O-site N in amorphous Ga-Zn mixed oxide ([Ga]:[Zn] = 1:2), at an O site originally bonded to Ga at 1.77 Å, Zn at 1.90 Å, Zn at 1.96 Å by r2SCAN (remark: a learned potential made the glass; not checked against measurements, and a related check on crystals missed; one site in one model) → ΔE for filling V_O with ½N2 (q = 0 → -1, EF = E_CBM, negative if favorable) 0.57 eV, ΔE for filling V_O with ½N2 (q = +2 → -1, EF = E_CBM, negative if favorable) -0.36 eV
O-site N in amorphous Ga-Zn mixed oxide ([Ga]:[Zn] = 5:1), mean over sites by HSE06 (remark: a learned potential made the glass; not checked against measurements, and a related check on crystals missed; the sites that gave a value needn't be typical) → ΔE for filling V_O with ½N2 (q = +2 → -1, EF = E_CBM, negative if favorable) -2.09 eV